Computed values

compound	case	functional	remark	result
a free-standing (-101) film of 4 cation layers cut from monoclinic (P21/c) HfO2	bare	LDA on r²SCAN+rVV10 geometries	not checked against measurements; the film left that phase as it relaxed, and what it became depends on the search	excess energy per surface area (mean of both faces, relative to the crystal) 1.562 J/m²; energy relative to the bulk monoclinic (P21/c) phase 845.4 meV per cation; magnitude of the difference between its faces' vacuum levels 0.00 eV
unsupported (001) nanosheet comprising 6 cationic layers of t-Hf0.5Zr0.5O2 (P42/nmc)	indices based on a 3.6 × 3.6 × 5.2 Å unit cell, alternating Hf/Zr layers, 2 substitution(s) of 2 F for one O per 26 Å² on each side	r²SCAN on r²SCAN+rVV10 geometries	not checked against measurements; the film left that phase as it relaxed, and what it became depends on the search	excess energy per surface area (mean of both faces, relative to the crystal and free HF and H2O at 0 K) -1.405 J/m²; energy relative to the bulk monoclinic (P21/c) phase and free HF and H2O at 0 K -260.9 meV per cation; energy change from the bare film (per O replaced by 2 F, taking up HF and giving off H2O, negative if favorable) -2.265 eV; magnitude of the difference between its faces' vacuum levels 0.01 eV
nonpolar o-phase (Pbcn) ZrO2 (101) film with 5 layers of metal ions and vacuum on both sides	orientation given in the axes of a 5.0 × 5.6 × 5.2 Å cell, both faces clean	HSE06 on r²SCAN+rVV10 geometries	not checked against measurements; the Pbcn crystal isn't quite a minimum; the film left that phase as it relaxed, and what it became depends on the search	excess energy per surface area (mean of both faces, relative to the crystal) 1.491 J/m²; energy relative to the bulk monoclinic (P21/c) phase 866.8 meV per cation; magnitude of the difference between its faces' vacuum levels 1.06 eV